Simulation summary

ScSe (P3̄m1, no. 164) ((0001)-plane biaxial strain: +2%, cell clamped out of plane) was studied in LDA, where its density of states within about 0.4 eV of the Fermi energy equals 0.485 states/eV per atom.